Computed values

Within PBEsol ΔSCF on r2SCAN+rVV10 geometries, a surface Co atom (bonded to 7 Si, and to Zr of the adsorbate; 0.6 Å below the adsorbate-free surface's top heavy atom; one of 3 alike) beside intact adsorbed Zr(NMe2)4 on bare CoSi2(111), ending in a Si-Co-Si trilayer (coverage 0.91 per nm²) (remark: its lab check passed, but had no case like this; its calibration, in a metal, may not carry over) is found to have a Co 2p3/2 BE (vs. E_F, one-point calibration to experiment) of 778.44 eV.
Within r2SCAN ΔSCF on r2SCAN+rVV10 geometries, a surface Co atom (bonded to 9 Co, and to F of the adsorbate; 0.2 Å above the adsorbate-free surface's top heavy atom; one of 6 alike) beside reacted MoF6 (split into F5Mo (on Co) and F (on Co)) on bare Co(0001) (coverage 1.19 per nm²) (remark: its lab check passed, but had no case like this; its calibration, in a metal, may not carry over; other products may be lower; about the mean of a spin-split line) is found to have a Co 2p3/2 BE (vs. E_F, one-point calibration to experiment) of 778.24 eV.